Calculated properties

1. TaMoSe4 (Pmma), atomically thin sheet, 2 layers: vdW-DF2 density of states within about 0.2 eV of the Fermi level 0.621 states/eV per atom
2. Co2Ga2Ge (P-3m1): WC density of states within about 0.2 eV of the Fermi level 0.662 states/eV per atom
3. PdCu8 (I4/mmm): DFT-PBEsol density of states within about 0.2 eV of the Fermi level 0.302 states/eV per atom
4. MnCo2Al, (110) film, about 10 Å thick, with Sn for the outermost Al: DFT-HSE06 density of states within about 0.2 eV of the Fermi level 0.267 states/eV per atom, spin polarisation near the Fermi level 9.74 %, largest spin moment on one atom 3.743 μB
5. ZrNb2Mo (P4/mmm), (110) surface, 9.1 Å film: DFT (LDA) density of states within about 0.2 eV of the Fermi level 1.001 states/eV per atom
6. ZrWMoN2(010) slab (Cc), 5.2 Å film: r²SCAN+SOC density of states within about 0.2 eV of the Fermi level 0.404 states/eV per atom
7. Pd2NiTe2 (Ibam): HISS density of states within about 0.2 eV of the Fermi level 0.457 states/eV per atom
8. YAuAgIn, (110)-oriented film, about 10 Å thick: vdW-DF-C09 density of states within about 0.2 eV of the Fermi level 0.556 states/eV per atom
9. TiNb(110) slab (P4/mmm), 14.5 Å film: WC density of states within about 0.2 eV of the Fermi level 1.579 states/eV per atom
10. TaRh4Al5 (P4/mmm), (110) surface, 8.3 Å film: DFT-HSE06 density of states within about 0.2 eV of the Fermi level 0.390 states/eV per atom
11. Y2NiP (Amm2): WC density of states within about 0.2 eV of the Fermi level 0.830 states/eV per atom, mean Fermi velocity 2.320 10⁵ m/s
12. CaInN, (100)-oriented film, about 11 Å thick (on the ordered crystal's own axes), with Tl for the outermost In: DFT-PBEsol density of states within about 0.2 eV of the Fermi level 0.189 states/eV per atom
13. Sc4Ru2PdGa (R-3m), (11-20) surface, 9.1 Å film: DFT-r2SCAN density of states within about 0.2 eV of the Fermi level 0.652 states/eV per atom
14. Au4Cu4Sn(001) slab (I4/m), 4.3 Å film: DFT-PBEsol (remark: doubtful) density of states within about 0.2 eV of the Fermi level 0.359 states/eV per atom
15. ZrNb2C2, (100)-oriented film, about 10 Å thick (on the ordered crystal's own axes), with Ge for the outermost C: DFT-r2SCAN density of states within about 0.2 eV of the Fermi level 0.550 states/eV per atom
16. CoPdSn2(10-10) slab (P-3m1), 10.2 Å film: DFT-r2SCAN density of states within about 0.2 eV of the Fermi level 0.653 states/eV per atom
17. NbNi(101) slab (P4/mmm), 13.2 Å film: BEEF-vdW density of states within about 0.2 eV of the Fermi level 1.128 states/eV per atom
18. MgSc3In2(10-10) slab (P-3m1), 4.3 Å film: DFT-PBEsol density of states within about 0.2 eV of the Fermi level 1.189 states/eV per atom
19. Fe4Co(010) slab (Fmmm), 7.9 Å film: DFT-PBEsol (remark: doubtful: two programs disagree under PBEsol) density of states within about 0.2 eV of the Fermi level 1.073 states/eV per atom, spin polarisation near the Fermi level -14.17 %
20. Ca2Pd2Cu (Immm), (100) surface, 8.5 Å film: WC density of states within about 0.2 eV of the Fermi level 0.324 states/eV per atom
21. La2Pd6Al (P-3m1): DFT-r2SCAN density of states within about 0.2 eV of the Fermi level 0.279 states/eV per atom
22. Sc3IrGa2Al3, (10-10)-oriented film, about 12 Å thick (on the ordered crystal's own axes): DFT-r2SCAN density of states within about 0.2 eV of the Fermi level 0.553 states/eV per atom
23. Ti4In(010) slab (Immm), 3.9 Å film: DFT-r2SCAN density of states within about 0.2 eV of the Fermi level 1.008 states/eV per atom
24. Pt2AuSn4, (0001)-oriented film, about 9 Å thick (on the ordered crystal's own axes), with Si for the outermost Sn: DFT-PBEsol (remark: doubtful) density of states within about 0.2 eV of the Fermi level 0.535 states/eV per atom
25. Ba2Pt6SiAs (R-3m), (11-20) surface, 6.7 Å film: HISS density of states within about 0.2 eV of the Fermi level 0.360 states/eV per atom
26. Pt2PdSe6 (P-31m), sheet, 2 layers: rev-vdW-DF2 density of states within about 0.2 eV of the Fermi level 0.375 states/eV per atom
27. Ti2NbZn3 (P4/mmm): DFT-r2SCAN density of states within about 0.2 eV of the Fermi level 0.866 states/eV per atom
28. Ag3CuIn(100) slab (Pnma), 3.5 Å film: DFT-r2SCAN density of states within about 0.2 eV of the Fermi level 0.438 states/eV per atom
29. SrScPt2Ga2 (P-3m1), (10-10) surface, 11.4 Å film: N12 density of states within about 0.2 eV of the Fermi level 0.687 states/eV per atom
30. SrPtGa3 (I4mm): DFT-r2SCAN density of states within about 0.2 eV of the Fermi level 0.395 states/eV per atom
31. TaW(010) slab (P-1), 10.5 Å film: DFT-PBEsol density of states within about 0.2 eV of the Fermi level 0.815 states/eV per atom
32. Pd3InSn2(110) slab (Cmcm), 12.2 Å film: SOGGA density of states within about 0.2 eV of the Fermi level 0.499 states/eV per atom